Calculated properties

compound	symmetry	method	remark	E_f [eV atom⁻¹]	measured
η-AuSn4	Ccce	DFT-HSE06	doubtful: it includes the strain energy of another functional's geometry	0.00	AuSn4 (phase not stated): formation enthalpy -9.25 kcal/mol (298.15 K)
SrAuSi	P-6m2	RPA@r²SCAN	-	-0.58	-